First-principles data

Calculations on an O atom (bonded to 3 In; 3.44 Å from the defect) at an O vacancy (charge 0; the missing O was bonded to 3 In; nearest metals In at 1.7 Å, In at 2.1 Å, In at 3.4 Å, In at 3.6 Å and In at 3.8 Å) in amorphous indium-zinc oxide (2:1 In:Zn) with HSE06 on r2SCAN geometries (remark: such values missed their lab check; a learned potential made the glass; it may ionize in a larger cell) yield a ¹⁷O C_Q of 4.69 MHz.
Calculations on an O atom (bonded to 1 In, 1 Ga and 1 Zn; 3.94 Å from the defect) at an O vacancy holding two H (charge 0; as two H on metals; the missing O was bonded to 2 In and 2 Zn; nearest metals In at 2.2 Å, In at 2.2 Å, Zn at 2.4 Å, Zn at 3.1 Å and Zn at 3.1 Å) in amorphous In-Ga-Zn oxide (In:Ga:Zn = 2:1:3) with r2SCAN (remark: such values missed their lab check; a learned potential made the glass) yield a ¹⁷O C_Q of 4.88 MHz and a η (EFG) of 0.59.
Calculations on an O atom (bonded to 2 In and 1 Ga; 2.91 Å from the defect) at an O vacancy holding two H (charge +2; as one H on metal and a hydroxyl; the missing O was bonded to 2 In and 1 Ga; nearest metals Ga at 1.9 Å, In at 2.7 Å, Ga at 3.0 Å, Ga at 3.2 Å and In at 3.4 Å) in amorphous indium-gallium oxide (1:2 In:Ga) with r2SCAN (remark: such values missed their lab check; a learned potential made the glass) yield a ¹⁷O C_Q of 5.92 MHz and a η (EFG) of 0.27.
Calculations on an O atom (bonded to 1 Ga and 3 Zn at 1.84 to 2.19 Å) in amorphous gallium-zinc oxide (1:2 Ga:Zn) (defect-free quenched configuration #5) with r2SCAN with semicore states (remark: such values missed their lab check; a learned potential made the glass) yield a ¹⁷O C_Q of -2.07 MHz.
With r2SCAN with semicore states, we obtain for an O atom (bonded to 1 In, 2 Ga and 1 Zn at 1.99 to 2.18 Å) in amorphous In-Ga-Zn-O (In:Ga:Zn = 2:3:1) (defect-free quenched configuration #7) (remark: such values missed their lab check; a learned potential made the glass) a ¹⁷O C_Q of 3.53 MHz.
With r2SCAN with semicore states, we obtain for an O atom (bonded to 4 Zn at 1.91 to 1.97 Å) in amorphous indium-zinc oxide (1:2 In:Zn) (defect-free quenched configuration #3) (remark: such values missed their lab check; a learned potential made the glass) a ¹⁷O C_Q of -1.76 MHz.
With r2SCAN with semicore states, we obtain for an O atom (bonded to 3 Ga at 1.84 to 2.00 Å) (the 3rd highest in coupling of 3 such) in glassy Ga2O3 (defect-free quenched configuration #6) (remark: such values missed their lab check; a learned potential made the glass) a ¹⁷O C_Q of 5.12 MHz.
With HSE06 on r2SCAN geometries, we obtain for an O atom (bonded to 3 In and 1 Ga; 3.30 Å from the defect) at an O vacancy (charge 0; the missing O was bonded to 1 Ga and 3 Zn; nearest metals Zn at 1.6 Å, Ga at 1.7 Å, Zn at 2.3 Å, Zn at 2.5 Å and In at 3.2 Å) in amorphous In-Ga-Zn-O (In:Ga:Zn = 3:2:1) (remark: such values missed their lab check; a learned potential made the glass) a ¹⁷O C_Q of 2.73 MHz.
With r2SCAN, we obtain for an O atom (bonded to 2 In and 1 Ga; 3.53 Å from the defect) at interstitial H (charge -1; as a hydroxyl; nearest metals In at 2.5 Å, In at 2.5 Å, In at 2.6 Å, In at 2.8 Å and Ga at 3.0 Å) in amorphous In-Ga oxide (In:Ga = 1:1) (remark: such values missed their lab check; a learned potential made the glass; metals trap two of the electrons, and in HSE06 such forms are almost never as stable as charge +1; includes a lasting rearrangement of the glass) a ¹⁷O C_Q of 5.77 MHz and a η (EFG) of 0.27.
Calculations on an O atom (bonded to 2 In and 1 Ga; 3.57 Å from the defect) at interstitial H (charge -1; as a hydroxyl; nearest metals Zn at 2.5 Å, In at 2.6 Å, In at 2.7 Å, In at 2.7 Å and In at 2.7 Å) in amorphous InGaZnO4 (cooled at 3 K/ps) with LAK on r2SCAN geometries (remark: such values missed their lab check; a learned potential made the glass; metals trap two of the electrons, and in HSE06 such forms are almost never as stable as charge +1; includes a lasting rearrangement of the glass) yield a ¹⁷O C_Q of 5.76 MHz.
Calculations on an O atom (bonded to 2 In and 1 Zn; 3.54 Å from the defect) at an O vacancy (charge +2; the missing O was bonded to 3 In and 1 Zn; nearest metals Zn at 2.0 Å, In at 2.2 Å, In at 2.6 Å, Zn at 2.8 Å and In at 3.2 Å) in amorphous In-Ga-Zn oxide (In:Ga:Zn = 2:1:2) with HSE06 on r2SCAN geometries (remark: such values missed their lab check; a learned potential made the glass) yield a ¹⁷O C_Q of 4.85 MHz.
Calculations on an O atom (bonded to 1 In and 2 Ga; 3.87 Å from the defect) at an O vacancy (charge 0; the missing O was bonded to 3 Ga; nearest metals Ga at 1.4 Å, Ga at 1.6 Å, Ga at 2.8 Å, Ga at 3.2 Å and Ga at 3.4 Å) in amorphous indium-gallium oxide (1:5 In:Ga) with LAK on r2SCAN geometries (remark: such values missed their lab check; a learned potential made the glass; the sign means little, as η is near 1) yield a ¹⁷O C_Q of 3.98 MHz.
With HSE06 on r2SCAN geometries, we obtain for an O atom (bonded to 1 Ga and 3 Zn; 2.52 Å from the defect) at an O vacancy with one H 4.2 Å away (charge -1; as H on metal; the missing O was bonded to 1 Ga and 3 Zn; the metals nearest to the vacant site are Zn at 1.4 Å, Zn at 1.4 Å, Zn at 1.6 Å, Zn at 3.4 Å and Zn at 3.4 Å) in amorphous In-Ga-Zn oxide (In:Ga:Zn = 1:3:6) (remark: such values missed their lab check; a learned potential made the glass; metals trap two of the electrons, and in HSE06 such forms are almost never as stable as charge +1; the sign means little, as η is near 1) a ¹⁷O C_Q of 3.42 MHz.
With r2SCAN, we obtain for an O atom (bonded to 2 Ga and 1 Zn; 3.35 Å from the defect) at interstitial H (charge -1; as H on metal; nearest metals Ga at 1.6 Å, Ga at 1.8 Å, Zn at 2.8 Å, Ga at 3.1 Å and In at 3.2 Å) in amorphous In-Ga-Zn-O (In:Ga:Zn = 1:4:1) (remark: such values missed their lab check; a learned potential made the glass; usually not the lowest form at this charge) a ¹⁷O C_Q of 3.61 MHz and a η (EFG) of 0.88.
With LAK on r2SCAN geometries, we obtain for an O atom (bonded to 3 Ga at 1.84 to 2.13 Å) in amorphous indium-gallium oxide (2:1 In:Ga) (defect-free quenched configuration #3) (remark: such values missed their lab check; a learned potential made the glass) a ¹⁷O C_Q of 4.68 MHz.
Calculations on an O atom (bonded to 1 Ga and 3 Zn; 2.86 Å from the defect) at interstitial H (charge -1; as H on metal; nearest metals Zn at 1.6 Å, Ga at 1.8 Å, Ga at 2.9 Å, Zn at 3.1 Å and Zn at 3.2 Å) in amorphous gallium-zinc oxide (2:1 Ga:Zn) with r2SCAN (remark: such values missed their lab check; a learned potential made the glass; usually not the lowest form at this charge) yield a ¹⁷O C_Q of -1.56 MHz and a η (EFG) of 0.05.